We ran DFT-PBE on a BiSb(11-20) slab [R3m, No. 160] (8.9-Å-thick slab) and found that its electron affinity is 4.05 eV.
We ran DFT-PBEsol on the (010) surface of BaSbBr [Fdd2] (10.2 Å film) and found that its electron affinity is 3.16 eV.
In experiments on TiO2 (rutile, P42/mnm), the electron affinity is 3.9 eV (approximate). When the (001) surface of rutile TiO2 [P42/mnm] (4.5 Å film) is calculated with WC, the electron affinity is 4.04 eV.
We ran DFT-PBEsol on the (110) surface of LiAsSe2 [C2/m] (5.4 Å film) and found that its electron affinity is 4.76 eV.
We ran PBE0@PBE on the (101) surface of Ca4SiGe [P4/mmm] (16.4 Å film) and found that its electron affinity is 1.68 eV.
When a CsKSe(110) slab [F-43m, No. 216] (14.2-Å-thick slab) is calculated with WC, the electron affinity is 1.54 eV.
When a sheet of HfPt2Se6 [C2/m] (1 layer) is calculated with DFT-PBE, the electron affinity is 4.48 eV.
We ran PBEsol+D3(BJ) on a CuPt-ordered InGaP2(11-20) slab [R3m, No. 160] (6.0-Å-thick slab) and found that its electron affinity is 4.87 eV.
In experiments on BeO (P63mc), the electron affinity is 1.5 eV. When a beta-BeO(100) slab (11.5-Å-thick slab) is calculated with DFT-PBEsol, the electron affinity is 1.09 eV.
When a sheet of HfZr2TiS8 [Amm2] (1 layer) is calculated with DFT (LDA), the electron affinity is 5.69 eV.
We ran DFT-HSE06 on a KLuF4(11-20) slab [R-3m, No. 166] (3.9-Å-thick slab) and found that its electron affinity is 1.23 eV.
When the (100) surface of Si3C2Ge [Imm2] (9.7 Å film) is calculated with DFT-PBE, the electron affinity is 4.68 eV.
When a freestanding sheet of As2Te3 [C2/m, No. 12] (1L) is calculated with PBEsol+D3, the electron affinity is 4.09 eV.
When a Ga2AlAs3(11-20) slab [P3m1, No. 156] (6.0-Å-thick slab) is calculated with DFT-PBEsol, the electron affinity is 4.96 eV.
When an In2PSb(11-20) slab [P3m1, No. 156] (4.4-Å-thick slab) is calculated with DFT-PBE, the electron affinity is 3.61 eV.
When a Pb3Se2Te(001) slab [Immm, No. 71] (13.2-Å-thick slab) is calculated with DFT (LDA), the electron affinity is 4.08 eV.